Calculated properties

| Crystal | System | Method | Remark | Result |
|---|---|---|---|---|
| reactant complex of the gas-phase reaction Mo(MeCp)(CO)(NO) + cyclo[NHSiH2NHSiH2] → MoH(cyclo[NSiH2NHSiH2])(MeCp)(CO)(NO) | singlet; second reactant: a molecular model of a silazane ring of two Si; surface modeled: silicon nitride | PBE0-D3(BJ)//ωB97X-D3(BJ) | not checked against measurements; a structure keeps a stray imaginary mode | enthalpy relative to the separated reactants at 298 K -176.6 kJ mol⁻¹ |
| (OH + H)/Si(100)-(2×1) (1 OH and 1 H per dimer, all OH on the same side of the row) | reaction Mo(CO)6 → Mo(CO)5* + CO, slab cell with a surface area of 1.18 nm² | HSE06-D3(BJ)//r2SCAN+rVV10 | not checked against measurements | final-state energy with products adsorbed, relative to reactants at infinite separation 0.30 eV; ΔE, separated reactants → separated products 0.49 eV; desorption energy E_des of the gas-phase product 0.19 eV |